First-principles data

With r2SCAN, we obtain for K₂Na₂CeO₄ (C2/m) a K 3p PDOS per atom integrated over occupied states of 6.0, a centroid of the occupied K 3p PDOS (E_VBM = 0) of -12.45 eV, a Ce 5d PDOS per atom integrated over occupied states of 1.5, a centroid of the occupied Ce 5d PDOS (E_VBM = 0) of -1.66 eV, a Ce 4f PDOS per atom integrated over occupied states of 0.9 and a centroid of the occupied Ce 4f PDOS (E_VBM = 0) of -0.52 eV.